Simulation summary

Co5 Ni2 (space group No. 12), (001) surface plane, outermost layer Co, subsurface Ni, Co, Co and Co by r2SCAN => outward relaxation of surface Co atoms relative to the slab center -0.15 Å
Ag2 La1 (space group No. 74), (001) surface plane, outermost layer 2 Ag, subsurface La by r2SCAN => direction-averaged surface stress (tensile positive) 0.7 N/m
Ag2Ga2TeS3 (space group C2), S vacancy, site 4c at 0.25 0.71 0.7 by HSE06 (remark: further charges may be stable) => trap level Et − Ev (2+/0) 0.81 eV, trap depth Ec − Et (2+/0) 1.11 eV, trap level Et − Ev (0/1-) 1.53 eV, trap depth Ec − Et (0/1-) 0.38 eV
Cu1 Ga1 Mg2 Se4 (space group No. 121), N atom occupying a Se lattice site, growth conditions most conducive to defect formation by r2SCAN with HSE06 band edges (remark: further charges may be stable) => defect formation energy of the 0 charge state for EF at the valence band edge 2.58 eV, defect formation energy of the -1 charge state for EF at the valence band edge 3.26 eV